Simulation summary

Crystal & Case & Functional & Remark & Ru z-coordinate relative to the top atoms of the clean slab (positive towards vacuum) [angstrom] & Deviation of the ruthenium atom from the regular lattice position [angstrom] & Closest ruthenium–silicon contact distance [angstrom] & Closest ruthenium–titanium contact distance [angstrom] & Bader charge of the ruthenium atom [e] & Δr_max (host atoms) [angstrom] \\
\hline
Si-terminated C49-TiSi2(021) surface with one Si atom 0.3 Å below it replaced by Ru & cell axes ordered a < c < b & rev-vdW-DF2 & the real surface would probably be partly covered by its own adatoms & -0.53 & 0.68 & 2.48 & 2.50 & -0.81 & 0.27 \\